[ωB97M-V//r²SCAN+rVV10] amorphous Ta₂O₅ with 4.7 OH/nm², reaction Ru(tmm)(CO)3 → Ru(tmm)(CO)2* + CO (Ru(tmm)(CO)3 = tricarbonyl(trimethylenemethane)ruthenium) at a full inhibitor layer of trimethoxy(propyl)silane (bound by Si(nPr)(OMe)3 + H* → SiC5H13O2* + CH4O; 1.6 per nm²), cell footprint 1.27 nm² (remark: not checked against measurements; an unconfirmed saddle; one patch of a glass that a learned potential made; the slab has a lower form): TS energy relative to separated reactants = 0.91 eV, energy barrier with respect to the adsorbed state = 1.63 eV, change in transition-state energy on inhibition, inhibited minus uninhibited, most favourable site on each surface = 0.27 eV
[r²SCAN + T-matrix and Boltzmann transport] zinc-blende GaAs (F-43m), Ta on Ga's site, neutral, 2 unpaired electrons, 1e20 defects/cm³ (remark: this method missed its lab check; leaves out scattering by the defect's spin or reorientation): average mass-only phonon-defect scattering rate at 0.5 THz = 0.030 ns⁻¹, average mass-only phonon-defect scattering rate at 1 THz = 0.80 ns⁻¹, average mass-only phonon-defect scattering rate at 1.5 THz = 15 ns⁻¹, average mass-only phonon-defect scattering rate at 2 THz = 60 ns⁻¹, average mass-only phonon-defect scattering rate at 3 THz = 22 ns⁻¹, average mass-only phonon-defect scattering rate at 4 THz = 7.7 ns⁻¹
[rev-vdW-DF2] reaction Ir(acac)(CO)2* → Ir(acac)(CO)* + CO* on Ir(111) precovered with 7.4 Si per nm², 1.61 nm² cell, acac: acetylacetonate (remark: this method missed its lab check on clean surfaces' barriers; only an estimate, as no saddle converged): E_TS − E_IS, with the adsorbed reactant as initial state = 0.59 eV, energy of the activated complex relative to the reactant in the gas phase = -1.46 eV, transition-state destabilization relative to the clean surface, both energies referenced to the gas (positive = less stable) = 1.11 eV
[r²SCAN + a Boltzmann size-effect model] Cu3Au-type ZrIr₃, (001) single crystal, in-plane transport perpendicular to [100], fully diffuse surface scattering (p = 0) (remark: not checked against measurements; its bulk resistivity comes from a calculation that missed its lab check): thin-film resistivity at 295 K and 5 nm thickness = 17.8 micro-ohm cm, thin-film resistivity at 295 K and 10 nm thickness = 13.6 micro-ohm cm, thin-film resistivity at 295 K and 20 nm thickness = 11.4 micro-ohm cm
[LAK on r²SCAN geometries] amorphous phase of In-Ga-Zn-O with 10:1:1 cation stoichiometry, In atom (bonded to 6 O; 3.35 Å from the defect) at an O vacancy (charge +2; the missing O was bonded to 2 In and 1 Zn; nearest metals In at 2.1 Å, Zn at 2.2 Å, In at 2.6 Å, In at 3.3 Å and In at 3.4 Å) (remark: such values missed their lab check, which had only other elements; a learned potential made the glass): ¹¹⁵In quadrupolar coupling constant C_Q = 146 MHz
[HISS] Ge dangling bond (backed by three Ge) with added H near the interface of GeO2 on Ge(001) (model 2), 0.0 Å from interface 2 on the Ge side (remark: one site in one model; shallow levels aren't counted; a lower structure may be missing): stable charge state throughout the Ge band gap = 0.00 e
[CCSD(T)//ωB97X-D3(BJ)] the gas-phase dissociative ionization e⁻ + Te(SiMe3)2 → Te(SiMe3)⁺ + SiMe3 + 2 e⁻ (remark: not checked against measurements): thermochemical onset at 0 K = 10.90 eV
[LAK on r²SCAN geometries] gallium zinc oxide (amorphous, 5 Ga per 1 Zn), Ga atom (bonded to 5 O; 3.33 Å from the defect) at an O vacancy (charge +2; the missing O was bonded to 1 Ga and 2 Zn; nearest metals Ga at 2.3 Å, Zn at 2.9 Å, Ga at 2.9 Å, Zn at 2.9 Å and Ga at 3.3 Å) (remark: such values missed their lab check; a learned potential made the glass): ⁷¹Ga C_Q = 14.7 MHz
[r²SCAN ΔSCF] amorphous phase of In-Ga-Zn-O with 1:2:1 cation stoichiometry, In atom (neighbours O at 2.08, 2.13, 2.15, 2.16 and 2.27 Å; nearest metal In at 3.21 Å), pristine, quenched model 1 (remark: not checked against measurements; a learned potential made the glass): In 3d XPS binding energy shift vs. the mean over In atoms in the defect-free film = 0.09 eV
[ωB97M-V//ωB97X-D3(BJ)] gas-phase dissociative ionization e⁻ + TaMeCl → TaMe⁺ + Cl + 2 e⁻ (remark: not checked against measurements; a ground state's spin is unsure): thermochemical onset at 0 K = 11.69 eV
[rev-vdW-DF2 with spin-orbit coupling] PtSe₂/Ga₂Se₃ heterobilayer with polar α-In₂Se₃-type Ga₂Se₃, 1×1-on-1×1 interface, polar layer strained to the common lattice, its dipole oriented away from the PtSe₂ adjoining its hexacoordinate side (remark: not checked against measurements): valence band discontinuity (E_v of PtSe₂ minus E_v of the polar layer) = 0.474 eV, top of the PtSe₂ valence band referred to the vacuum level under the polar layer = -4.370 eV, conduction band offset of PtSe₂ relative to the polar layer = 0.549 eV, PtSe₂ CBM referenced to the vacuum level on the polar-layer side = -3.333 eV
[HSE06] single H2O inserted into amorphous In-Ga-Zn oxide (5:1:6 cation ratio) as an intact molecule or an OH pair, mean over sites beside voids, Fermi level at the conduction band minimum, against water vapour (remark: a learned potential made the glass; not checked against measurements, and a related check on crystals missed; without dispersion): formation energy (charge 0, as two hydroxyls) = -0.88 eV, formation energy (charge 0, as a whole molecule) = -0.36 eV
[DD-r²SCAN] wurtzite AlN, calcium dopant on an aluminum site (CaAl), spin-polarized, total moment 1 μB at charge state 0 and 0 μB at charge state -1 (remark: such values missed their lab check): Franck–Condon relaxation energy in charge state 0 after a vertical transition from charge state -1 = 0.82 eV, Huang–Rhys factor in charge state 0, starting from the geometry of charge state -1 = 14, effective phonon energy at charge 0, 0/-1 configuration coordinate = 49 meV, Franck–Condon relaxation energy in charge state -1 after a vertical transition from charge state 0 = 0.90 eV, Huang–Rhys factor in charge state -1, starting from the geometry of charge state 0 = 15, effective phonon energy at charge -1, 0/-1 configuration coordinate = 53 meV
[GGA-PBEsol] TiO₂ (anatase, 8 f.u.) with 1 of the Ti sites occupied by Ca and 1 of the O sites vacant, lowest-energy configuration found, zero stress, space group Cm, ideal anatase axes with a ≤ b (remark: the same calculation in PBEsol on the r2SCAN+rVV10 structure missed its lab check; the anatase cell is probably only metastable): optical relative permittivity parallel to a = 6.00, ε_∞ (E ∥ b) = 5.27, high-frequency dielectric constant along c = 5.54
[r²SCAN] wurtzite AlN alloyed with Y at 33.3% of the cation sites, (0001) film, -3% biaxial strain, one Al₃₂Y₁₆N₄₈ SQS (remark: not checked against measurements): stiffened longitudinal acoustic velocity along c = 8.38 km s⁻¹
[r²SCAN] underdense amorphous InGaZnO₄ of density 5.53 g/cm³, O atom (bonded to 2 In and 3 Zn; to 1 In and 3 Zn without the defect; 3.14 Å from the defect) at interstitial H (charge -1; as H on metal; nearest metals Zn at 1.6 Å, Ga at 2.0 Å, Zn at 3.0 Å, Zn at 3.1 Å and In at 3.2 Å) (remark: such values missed their lab check; a learned potential made the glass; usually not the lowest form at this charge): ¹⁷O quadrupole coupling constant (C_Q) = 3.51 MHz, asymmetry η_Q of the quadrupole coupling tensor = 0.18
[LAK on r²SCAN geometries] amorphous phase of In-Ga-Zn-O with 3:2:1 cation stoichiometry, H atom (of a hydroxyl; nearest O at 0.985 and 1.75 Å; its O has In at 2.15 Å (which has 6 O), In at 2.19 Å (5 O), Zn at 2.42 Å (5 O)) at interstitial H (charge +1; as a hydroxyl; nearest metals In at 2.4 Å, In at 2.6 Å, Ga at 2.6 Å, Ga at 2.6 Å and Zn at 2.7 Å) (remark: such values missed their lab check, which had only other elements; a learned potential made the glass): nuclear quadrupole coupling constant C_Q of ²H = 0.231 MHz, asymmetry η_Q of the quadrupole coupling tensor = 0.07
[r²SCAN] one added water molecule (whole or as two hydroxyls) in amorphous In-Zn oxide (In:Zn = 1:3), charge 0, as two hydroxyls, with O bonded to Zn at 1.96 Å, Zn at 2.08 Å, Zn at 2.48 Å, and O bonded to Zn at 2.07 Å, In at 2.16 Å, Zn at 2.37 Å (remark: a learned potential made the glass): largest harmonic vibrational wavenumber with only the defect atoms free to move = 3774 1/cm, mean QTAIM charge of those O atoms = -1.27 e
[r²SCAN] N-for-O substitution in amorphous Ga-Zn oxide with 1 Ga to every 1 Zn, in the 0 charge state, N bonding to Ga, Ga and Zn at 1.89, 1.91 and 1.93 Å, respectively (remark: a learned potential made the glass): Bader charge of that N = -1.17 e
[rev-vdW-DF2] CH₂OH_ads on ruthenium (0001): closest C(ads)–Ru(surf) contact = 2.15 Å, closest H(ads)–Ru(surf) contact = 2.01 Å, closest O(ads)–Ru(surf) contact = 2.24 Å, longest C-H bond length in the adsorbate = 1.15 Å, C–O bond length in the adsorbate = 1.48 Å, O–H bond length in the adsorbate = 0.98 Å
[PBEsol at r²SCAN's lattice] 4H-SiC, complex of a nitrogen dopant on a carbon site and an arsenic dopant on a silicon site (NC–AsSi), 4H polytype, charge 0, Cs symmetry, atom: the defect's N, with 3 Si as neighbours: highest single-atom vibrational wavenumber with all other atoms frozen = 776 1/cm
[rev-vdW-DF2//r²SCAN+rVV10] TiN(111), with a full layer of O in the places of the next N, and H on one O in three, Mo(CO)6 adsorbed, 0.93 nm² cell (remark: not checked against measurements): adsorption energy for molecular (undissociated) adsorption, negative if favorable = -0.45 eV
[HSE06 on r²SCAN geometries] amorphous phase of In-Ga-Zn-O with 4:1:1 cation stoichiometry, Zn atom (neighbours O at 1.89, 1.99 and 2.11 Å; H at 1.66 Å; nearest metal Ga at 2.74 Å; 1.66 Å from the defect) at interstitial H (charge -1; as H on metal; nearest metals Zn at 1.7 Å, In at 2.1 Å, Ga at 2.2 Å, In at 3.2 Å and In at 3.7 Å) (remark: such values missed their lab check; a learned potential made the glass; usually not the lowest form at this charge; includes a lasting rearrangement of the glass): C_Q (e²qQ/h) of ⁶⁷Zn = 32.2 MHz, asymmetry η_Q of the quadrupole coupling tensor = 0.81
[r²SCAN+rVV10] oxygen vacancy near the a-HfO₂/a-InGaZnO₄ interface, 1.5 Å into the amorphous HfO2 from interface 2, total charge 0, reaction: the O vacancy + H2 → 2 H on its cations (remark: one path at one site in one model; the reactants have a lower arrangement; not checked against measurements): forward barrier height = 0.47 eV, reaction energy (negative = exothermic) = -0.55 eV
[ωB97X-D3(BJ)] gaseous BCl2(NH3)⁻, singlet, in loosely held pieces, anion of: amminedichloroboron: Hirshfeld atomic charge of B = -0.31 e, Hirshfeld charge on each Cl atom = -0.31 e
[r²SCAN+rVV10] H/GaN(0001), with the reaction site excluded from the H coverage, reaction AlCH3(g) + NH2* → NH(AlH(CH3))* (insertion in a surface bond) at a surface Ga atom, H on 3 of every 4 surface atoms, including a neighbouring Ga, 1.05 nm² slab cell (remark: not checked against measurements; the surface rearranged as it relaxed): binding energy before reaction (negative if bound) = -3.91 eV, reaction energy ΔE, separated reactants → product = -3.57 eV
[LDA] AlN in the sodium chloride structure with Ca occupying 18.8% of the cation positions and 6.25% of the N positions left vacant to balance the charge, fully relaxed, single Al₃₉Ca₉N₄₅ SQS (remark: not checked against measurements): cell length a = 4.225 Å
[GGA-PBEsol] anatase TiO2 with 1 Nd for Ti and 1 F for O in 8 formula units, lowest arrangement found, stress-free, space group Cm, the ideal anatase cell's axes a ≤ b (remark: not checked against measurements; the cell is polar, so this may be a frozen ferroelectric's response; includes local shifts around the defects): ionic polarisation using formal charges = 6.2 μC/cm²
[r²SCAN+rVV10] single adatom of Ru on Cu(100) with one quarter of its top-layer sites taken by Ag (remark: the added element's arrangement is assumed): nearest-neighbour distance to Cu at the saddle point for the most facile hop = 2.30 Å, adatom height at the transition state of the easiest hop, relative to the clean surface's outermost atom = 1.53 Å, Bader charge at the saddle point for the most favorable hop = 0.07 e, Hirshfeld spin moment (absolute value) of the diffusing adatom at the top of the lowest hopping barrier = 2.62 Bohr magnetons
[HISS + transition-state theory with a kT/h prefactor] an N dangling bond (backed by two Si) near the interface of Si2N2O on Si(001), 0.9 Å into the amorphous Si2N2O from interface 1, total charge +1, reaction: N-H + H in a bond of the channel → bare N + H2 (remark: one path at one site in one model; the atom ends bonded to another, not bare; a route with other bond changes is lower; an end point may not be fully relaxed; more than one step, with one saddle converged; not checked against measurements): zero-point-corrected log10 of the reverse reaction rate in s⁻¹ at 125 °C = -2.5, zero-point-corrected log10 of the reverse reaction rate in s⁻¹ at 400 °C = 4.0
[ωB97X-D3(BJ)] gaseous GaH(NEtMe), name: (ethylmethylamido)hydridogallium: distance between the central Ga atom and a coordinating H atom = 1.599 Å, Ga–N distance = 1.837 Å, hydrogen–gallium–nitrogen angle = 114 degrees
[r²SCAN-D4//ωB97X-D3(BJ)] TaO⁺ formation from gas-phase TaOF (e⁻ + TaOF → TaO⁺ + F + 2e⁻) (remark: not checked against measurements): thermochemical onset at 0 K = 13.93 eV